Computed values

Q: What does B2GP-PLYP-D3(BJ)//ωB97X-D3(BJ) give for electron-impact ion-pair formation from gas-phase SiF$_3$(NiPr$_2$) yielding SiF$_3$⁻ and rearranged NiPr$_2$⁺ (remark: not checked against measurements)?
A: The E$_{th}$ (thermochemical, 0 K) is 7.24 eV.

Q: What does ωB97M-V//ωB97X-D3(BJ) give for the gas-phase dissociative ionization e⁻ + SiH(OEt)2 → Si(OEt)2⁺ + H + 2 e⁻ (remark: not checked against measurements)?
A: The E$_{th}$ (thermochemical, 0 K) is 9.93 eV.